Computed values

With r2SCAN, we obtain for MgLuScB₆ (P-6m2, #187) a near-Fermi-level density of states (DOS, window half-width ≈ 0.4 eV) of 0.217 states/eV per atom, a Hill-averaged shear modulus GH of 175.3 GPa, a VRH Young's modulus of 395.1 GPa, a ΔH_mix relative to MgSc₂B₆ (P6/mmm) and MgLu₂B₆ (P6/mmm) of 3.409 meV per atom, a Poisson's ratio from the Hill-averaged bulk and shear moduli of 0.127 and an aggregate compressional wave velocity VP of 8.600 km s⁻¹.